Calculated properties

ωB97M-V/SMD//B3LYP-D4 with 12 explicit outer waters predicts that aqueous [La(C2HO4)(H2O)7]²⁺ (capped square antiprismatic, singlet, ligand bound by 2 carboxyl O, protonated at carboxyl O; ligand, in any protonation state: oxalate) has a total outer-water charge (IAO) of 0.43 e.
ωB97M-V/SMD//B3LYP-D4 with 12 explicit outer waters predicts that SiO(C7H4O3)(OH)2²⁻ (aq) (tetrahedral, singlet, ligand bound by 1 phenolic O; ligand, in any protonation state: salicylate) has a total outer-water charge (IAO) of -0.55 e.